At the r2SCAN level, Y8Ni2Ru (space group C2/m) shows a maximum ρλ over the transport axes of 38.2 ×10⁻¹⁶ Ω m² and a spin polarization of the current of -2 %.